At the r2SCAN ΔSCF on r2SCAN+rVV10 geometries level, a surface Hf atom (bonded to 3 O and 3 F; 2.7 Å below the adsorbate-free surface's top heavy atom) beside intact adsorbed H2O2 on amorphous HfO2 surface at a coverage of 6.7 F atoms per nm² (adsorbed at an areal density of 0.84/nm²) (remark: its lab check passed, but had no case like this; one small patch, and a learned potential made the glass; the surface is metastable, as it has a lower form; a bond of the surface opens; less sure for a transition metal in a compound) shows a Hf 4f7/2 binding energy shift relative to the substrate peak of 0.87 eV, an initial-state component of the Hf 4f7/2 binding energy shift with respect to the substrate line of 0.62 eV and a ΔBE_final(Hf 4f7/2) vs. substrate peak of 0.25 eV.
According to PBEsol ΔSCF on r2SCAN+rVV10 geometries, a Hf atom (bonded to 4 Cl, and to 2 O of the surface) of intact adsorbed HfCl4 on Ge(100)-(2×1), with one OH and one H on each dimer, and every OH on the same side of the row (coverage 0.78 per nm²) (remark: not checked against measurements; at best metastable, as a reacted form is lower; less sure, as electrons probably drifted into a level that the hole pulls down; less sure for a transition metal in a compound) has a ΔE_B(Hf 4f7/2) relative to Hf bound to 4 Cl in HfCl4(g) of -2.73 eV.